Computed values

Formula	Space group	Method	Result
Sr2PdIrO6	C2/m, No. 12	r²SCAN	average Bader volume of Sr 16.0 Å³; average Bader volume of Pd 16.5 Å³; average Bader volume of Ir 10.8 Å³; average Bader volume of O 12.6 Å³
Y6SbP2Te3	C2/m, No. 12	r2SCAN+rVV10	average Bader volume of Y 16.4 Å³; average Bader volume of Sb 39.4 Å³; average Bader volume of P 32.3 Å³; average Bader volume of Te 40.3 Å³
Mg6Se5S	C2/m, No. 12	r²SCAN	average Bader volume of Mg 6.0 Å³; average Bader volume of Se 34.5 Å³; average Bader volume of S 31.6 Å³
Sr3Al2MoO9	P-3m1, No. 164	r²SCAN	average Bader volume of Sr 14.9 Å³; average Bader volume of Al 3.2 Å³; average Bader volume of Mo 8.2 Å³; average Bader volume of O 12.3 Å³